{"formula": "gaseous Ga(AsH3)", "case": "name: (arsine)gallium", "xc": "ωB97X-D3(BJ)", "Ga-As distance [Å]": 2.750}
{"formula": "first intermediate of Ga–As bond scission in GaCl2(H2O)-AsH2 (GaAs cluster model) by HF in water", "case": "3 further explicit waters, etchant at 1 mol/L, a path on which the metal first binds the new group; at this point: with the bond whole and a new group other than water on the metal", "xc": "B3LYP-D4/C-PCM", "Ga-As distance (bond to the leaving group) [Å]": 2.428, "Ga-F distance (new bond) [Å]": 1.887, "angle between the new bond and the bond to the leaving group [degrees]": 111}